{"formula": "LaZn3N3", "sg": "P63/mmc", "case": "Ga substituting for Zn (4-fold site), 1 in 18", "xc": "HSE06", "theoretical max. energy gap near E_F [eV]": 1.245, "theoretical HOMO-LUMO gap [eV]": 0.000, "highest spin magnetic moment among all atomic sites [Bohr magnetons]": 0.102}
{"formula": "K₂HgSiTe₄", "sg": "I4̄2m, no. 121", "case": "Au(Hg) defect, 1-in-4 replacement", "xc": "r²SCAN", "theoretical max. energy gap near E_F [eV]": 0.716, "theoretical HOMO-LUMO gap [eV]": 0.000}
{"formula": "3R-copper indium oxide", "xc": "AM05", "theoretical max. energy gap near E_F [eV]": 0.429, "theoretical HOMO-LUMO gap [eV]": 0.429}
{"formula": "calcium dicarbide-III", "sg": "C2/m, no. 12", "case": "N(C) defect (5-fold site), 1-in-16 replacement", "xc": "TM", "theoretical max. energy gap near E_F [eV]": 2.079, "theoretical HOMO-LUMO gap [eV]": 0.000}
{"formula": "Mg₂PbSnS₄", "sg": "P2/m, no. 10", "xc": "HSE06", "theoretical max. energy gap near E_F [eV]": 1.107, "theoretical HOMO-LUMO gap [eV]": 1.107}
{"formula": "ScAl2CNO", "sg": "R-3m", "xc": "HSE06", "theoretical max. energy gap near E_F [eV]": 1.103, "theoretical HOMO-LUMO gap [eV]": 1.103}
{"formula": "InAl3P3Sb", "sg": "Pmm2", "case": "Sn substituting for In, 1 in 4", "xc": "GGA-PBEsol", "theoretical max. energy gap near E_F [eV]": 0.579, "theoretical HOMO-LUMO gap [eV]": 0.000}
{"formula": "In2GaP3", "sg": "P21", "case": "Cd substituting for In (site 2 of 2), 1 in 8", "xc": "HSE06", "theoretical max. energy gap near E_F [eV]": 1.365, "theoretical HOMO-LUMO gap [eV]": 0.000}
{"formula": "Mg₂PdO₄", "sg": "Cmmm, no. 65", "xc": "DD-RSH-CAM", "theoretical max. energy gap near E_F [eV]": 5.026, "theoretical HOMO-LUMO gap [eV]": 5.026}
{"formula": "Cs₃Y₃Zn₃BiSe₈", "sg": "P1, no. 1", "case": "near pair", "xc": "LDA", "theoretical max. energy gap near E_F [eV]": 0.647, "theoretical HOMO-LUMO gap [eV]": 0.647}
{"formula": "Na₂CaP₂O₇ (disodium calcium diphosphate)", "sg": "P1̄, no. 2", "case": "Si(P) defect (site 2 of 2), 1-in-8 replacement", "xc": "RS-DDH", "theoretical max. energy gap near E_F [eV]": 4.613, "theoretical HOMO-LUMO gap [eV]": 4.396, "total spin moment per cell [Bohr magnetons]": 1, "highest spin magnetic moment among all atomic sites [Bohr magnetons]": 0.503}
{"formula": "Ba₂LaNbO₆", "sg": "C2/m, no. 12", "xc": "RS-DDH", "theoretical max. energy gap near E_F [eV]": 5.146, "theoretical HOMO-LUMO gap [eV]": 5.146}
{"formula": "CdZn₅S₃Se₃", "sg": "Cm, no. 8", "xc": "optPBE-vdW", "theoretical max. energy gap near E_F [eV]": 1.413, "theoretical HOMO-LUMO gap [eV]": 1.413}
{"formula": "BaSn₂O₃", "sg": "C2/c, no. 15", "xc": "r2SCAN+D3(BJ)", "theoretical max. energy gap near E_F [eV]": 1.377, "theoretical HOMO-LUMO gap [eV]": 1.377}
{"formula": "In6TeS2Se3", "sg": "Cm", "case": "neutral Te-on-S antisite (site 2 of 2), 36-atom cell", "xc": "HSE06+D3(BJ)", "theoretical max. energy gap near E_F [eV]": 1.285, "theoretical HOMO-LUMO gap [eV]": 1.285}
{"formula": "CaHgO₂", "sg": "P6₃/mmc, no. 194", "xc": "HSE06", "theoretical max. energy gap near E_F [eV]": 3.848, "theoretical HOMO-LUMO gap [eV]": 3.848}